Simulation summary

Task: estimate the r2SCAN result for Ba3IrC3N3 [P6_3/m] (temperature: 300).
Answer: maximum directional lattice thermal conductivity at 300 K from the Boltzmann transport equation with r2SCAN 2.68 W/(m K), lattice thermal conductivity along the least conductive direction at 300 K (r2SCAN) 1.45 W/(m K), lattice thermal conductivity anisotropy κ_max/κ_min at 300 K (r2SCAN) 1.9, κ_L (avg., isotopically pure, 300 K, r2SCAN-BTE) 1.87 W/(m K), mean relative phonon linewidth at 300 K (r2SCAN) 3.7 % and off-diagonal share of the lattice thermal conductivity at 300 K from r2SCAN Boltzmann transport 9 %

Q: What does r2SCAN+rVV10 give for TlPdCsAs2 [Cmcm] (temperature: 300)?
A: The maximum directional lattice thermal conductivity at 300 K from the Boltzmann transport equation with r2SCAN is 0.61 W/(m K), the κ_L (avg., isotopically pure, 300 K, r2SCAN-BTE) is 0.51 W/(m K), the r2SCAN+vdW average phonon linewidth-to-frequency ratio at 300 K is 5.2 %, the coherence fraction κ_C/(κ_P + κ_C) at 300 K in vdW-corrected r2SCAN is 17 %, the fractional four-phonon contribution to the inverse lifetime of heat-carrying phonons at 300 K from Boltzmann transport theory at the r2SCAN level is 18 % and the Λ at κ_cum/κ_L = 0.5 (r2SCAN phonon BTE, 300 K) is 5.7 nm.

Q: What does r2SCAN give for MgSrGe2O6 [C2/c] (temperature: 300)?
A: The maximum directional lattice thermal conductivity at 300 K from the Boltzmann transport equation with r2SCAN is 5.78 W/(m K), the lattice thermal conductivity along the least conductive direction at 300 K (r2SCAN) is 4.43 W/(m K), the lattice thermal conductivity anisotropy κ_max/κ_min at 300 K (r2SCAN) is 1.3, the κ_L (avg., isotopically pure, 300 K, r2SCAN-BTE) is 5.20 W/(m K), the mean relative phonon linewidth at 300 K (r2SCAN) is 1.7 % and the off-diagonal share of the lattice thermal conductivity at 300 K from r2SCAN Boltzmann transport is 8 %.

Task: estimate the r2SCAN result for GaB2P3O12 [I-4] (temperature: 300).
Answer: maximum directional lattice thermal conductivity at 300 K from the Boltzmann transport equation with r2SCAN 9.51 W/(m K), κ_L (avg., isotopically pure, 300 K, r2SCAN-BTE) 7.82 W/(m K), fractional four-phonon contribution to the inverse lifetime of heat-carrying phonons at 300 K from Boltzmann transport theory at the r2SCAN level 33 % and Λ at κ_cum/κ_L = 0.5 (r2SCAN phonon BTE, 300 K) 14.4 nm

Q: What does r2SCAN+rVV10 give for SrRaAs2 [P-62m] (temperature: 300)?
A: The maximum directional lattice thermal conductivity at 300 K from the Boltzmann transport equation with r2SCAN is 1.88 W/(m K), the lowest directional κ_L at 300 K (r2SCAN, phonon BTE) is 1.74 W/(m K), the lattice thermal conductivity anisotropy ratio κ_max/κ_min at 300 K (BTE, r2SCAN) is 1.08, the κ_L (avg., isotopically pure, 300 K, r2SCAN-BTE) is 1.79 W/(m K), the mean fractional phonon linewidth at T = 300 K from r²SCAN Boltzmann transport calculations is 2.2 % and the off-diagonal share of the lattice thermal conductivity at 300 K from r2SCAN Boltzmann transport is 6 %.

Q: What does r2SCAN give for β-TaON [P21/c] (temperature: 300)?
A: The maximum directional lattice thermal conductivity at 300 K from the Boltzmann transport equation with r2SCAN is 24.85 W/(m K), the κ_L (avg., isotopically pure, 300 K, r2SCAN-BTE) is 24.13 W/(m K), the fractional four-phonon contribution to the inverse lifetime of heat-carrying phonons at 300 K from Boltzmann transport theory at the r2SCAN level is 3 % and the Λ at κ_cum/κ_L = 0.5 (r2SCAN phonon BTE, 300 K) is 69.8 nm.

Q: What does r2SCAN give for MoIn6O12 [R-3] (temperature: 300)?
A: The maximum directional lattice thermal conductivity at 300 K from the Boltzmann transport equation with r2SCAN is 2.47 W/(m K), the lowest directional κ_L at 300 K (r2SCAN, phonon BTE) is 2.00 W/(m K), the lattice thermal conductivity anisotropy ratio κ_max/κ_min at 300 K (BTE, r2SCAN) is 1.24, the κ_L (avg., isotopically pure, 300 K, r2SCAN-BTE) is 2.15 W/(m K), the mean relative phonon linewidth at 300 K (r2SCAN) is 6.1 % and the relative coherence contribution to the lattice thermal conductivity at 300 K (r2SCAN) is 35 %.

Q: What does r2SCAN give for HgCa6SI6Cl6 [R-3] (temperature: 300)?
A: The maximum directional lattice thermal conductivity at 300 K from the Boltzmann transport equation with r2SCAN is 0.55 W/(m K), the lowest directional κ_L at 300 K (r2SCAN, phonon BTE) is 0.53 W/(m K), the lattice thermal conductivity anisotropy ratio κ_max/κ_min at 300 K (BTE, r2SCAN) is 1.04, the κ_L (avg., isotopically pure, 300 K, r2SCAN-BTE) is 0.54 W/(m K), the mean relative phonon linewidth at 300 K (r2SCAN) is 5.5 % and the relative coherence contribution to the lattice thermal conductivity at 300 K (r2SCAN) is 37 %.